According to MS2, orthorhombic palladium monogermanide (under an applied pressure of 7.5 GPa) has a density of states N(E) averaged over approximately EF ± 0.2 eV of 0.227 states/eV per atom.
At the r2SCAN level, CrFePt6 (P4/mmm) (+0.8% biaxial strain in the (110) plane) shows a density of states N(E) averaged over approximately EF ± 0.2 eV of 0.990 states/eV per atom, a degree of spin polarisation around EF of 35.55 %, a max. atomic spin moment ms of 3.552 μB, a ΔE vs. the undeformed cell of 1.602 meV/atom and a mean in-plane normal stress in the tension-positive convention of 2.220 GPa.
According to LDA, Co2FePtNi2 (P4mm) has a density of states N(E) averaged over approximately EF ± 0.2 eV of 1.271 states/eV per atom, a degree of spin polarisation around EF of -70.41 % and a max. atomic spin moment ms of 2.572 μB.
At the rMS-RPBEl level, plutonium disilicide (PuSi2) (P6/mmm) (remark: not the ground state) shows a density of states N(E) averaged over approximately EF ± 0.2 eV of 2.357 states/eV per atom, an average Fermi velocity of 1.244 10⁵ m/s, a degree of spin polarisation around EF of 74.11 % and a max. atomic spin moment ms of 5.114 μB.
At the optB86b-vdW level, a sheet of NbPtSe2Te2 shows a density of states N(E) averaged over approximately EF ± 0.2 eV of 0.608 states/eV per atom.
At the r2SCAN level, Ba2PtNi3 (R-3m) shows a density of states N(E) averaged over approximately EF ± 0.2 eV of 0.460 states/eV per atom.
At the r2SCAN level, Ti3WRu3Co (P4mm) shows a density of states N(E) averaged over approximately EF ± 0.2 eV of 0.375 states/eV per atom, a degree of spin polarisation around EF of 15.52 %, a max. atomic spin moment ms of 1.753 μB and an orbital magnetic moment of the most magnetic element of 0.082 μB.
According to PBEsol, Ru3NiGa4 (R-3m) (same cell size and shape as Ru3PtGa4) has a density of states N(E) averaged over approximately EF ± 0.2 eV of 0.360 states/eV per atom.
At the PBEsol level, Ba2LiAuIn4 (Amm2) shows a density of states N(E) averaged over approximately EF ± 0.2 eV of 0.539 states/eV per atom.
According to PBEsol, CdSn2S3 (I4/mmm) has a density of states N(E) averaged over approximately EF ± 0.2 eV of 0.066 states/eV per atom.
At the r2SCAN level, SrPtPb (P-6m2) shows a density of states N(E) averaged over approximately EF ± 0.2 eV of 0.508 states/eV per atom, an average Fermi velocity of 6.627 10⁵ m/s and a total energy with respect to the P213 structure of -8.05 meV/atom.
According to r2SCAN, HoCo3Cu2 (P6/mmm) has a density of states N(E) averaged over approximately EF ± 0.2 eV of 0.720 states/eV per atom, a degree of spin polarisation around EF of -49.81 % and a max. atomic spin moment ms of 3.798 μB.
According to r2SCAN+SOC, Zr2S (P6_3/mmc) (under an applied pressure of 7.5 GPa) has a density of states N(E) averaged over approximately EF ± 0.2 eV of 0.379 states/eV per atom.
According to rev-vdW-DF2, 6R-TaS2 (R3m) (-1.6% uniaxial strain along [1-100]) has a density of states N(E) averaged over approximately EF ± 0.2 eV of 0.567 states/eV per atom, a ΔE vs. the undeformed cell of 2.881 meV/atom and a uniaxial stress (tension positive) of -2.920 GPa.
At the LDA level, TiMo2TaSi4 (Pmm2) (+2.4% biaxial strain in the (100) plane, other dimensions held) (remark: doubtful) shows a density of states N(E) averaged over approximately EF ± 0.2 eV of 0.479 states/eV per atom.
At the HISS level, Ir2NiSn (P4/mmm) shows a density of states N(E) averaged over approximately EF ± 0.2 eV of 0.385 states/eV per atom and an average Fermi velocity of 4.668 10⁵ m/s.